Computed values

Q: What does PBEsol ΔSCF on r2SCAN+rVV10 geometries give for an O atom (bonded to C, and to Ti of the surface) of intact adsorbed HCOOH on fluorinated anatase TiO2 (101) with 5.2 terminal F per nm² plus 5.2 bridging F per nm² (θ = 0.86 nm⁻²) (remark: not checked against measurements)?
A: The O 1s binding energy minus that of O bonded to C in gaseous HCOOH is 0.37 eV.

Q: What does HSE06 ΔSCF on r2SCAN geometries give for an O atom (of a hydroxyl; neighbours Zn at 2.03 Å (which has 4 O), Zn at 2.12 Å (5 O), In at 2.14 Å (5 O); H at 0.995 Å; 1.0 Å from the defect) at interstitial H (charge +1; as a hydroxyl; nearest metals Zn at 2.4 Å, Zn at 2.4 Å, Zn at 2.4 Å, Zn at 2.6 Å and In at 2.7 Å) in amorphous In-Ga-Zn-O (In:Ga:Zn = 1:1:4) (remark: a learned potential made the glass; includes a lasting rearrangement of the glass; without the cell's charged background, about 0.2 eV higher per unit of positive charge)?
A: The O 1s core-level shift (CLS) from the mean O binding energy in the pristine film is 0.97 eV.

Task: estimate the LAK ΔSCF on r2SCAN geometries result for the O atom (of those within 4 Å) whose 1s level changes most at an O vacancy (charge 0) in amorphous In-Ga-Zn oxide (In:Ga:Zn = 3:1:2) (remark: not checked against measurements; a learned potential made the glass; some sites may ionize in a larger cell; some sites include a lasting rearrangement of the glass).
Answer: site-averaged O 1s CLS (24 sites, site BE minus mean O BE in the defect-free film) 0.00 eV, O 1s chemical shift with respect to the average O 1s binding energy in the defect-free film, lowest of 24 sites -0.56 eV, ΔBE(O 1s) relative to the O mean in the defect-free film (max of 24 sites) 0.72 eV, 1σ width of the O 1s core-level shift (CLS) distribution for 24 sites 0.37 eV, O 1s core-level binding energy shift relative to the O average in the defect-free film, averaged over the 5 sites bonded to 3 In and 1 Zn -0.31 eV and O 1s BE shift vs. the defect-free film's O mean (average of the 5 sites with 1 In, 1 Ga, and 2 Zn nearest neighbors) 0.20 eV

Task: estimate the LAK ΔSCF on r2SCAN geometries result for an O atom (neighbours Ga at 1.86 Å (which has 5 O), Ga at 1.92 Å (5 O), In at 2.24 Å (5 O)) in amorphous In-Ga oxide (In:Ga = 3:1) (defect-free, quenched sample 6) (remark: not checked against measurements; a learned potential made the glass).
Answer: O 1s core-level shift (CLS) from the mean O binding energy in the pristine film 0.04 eV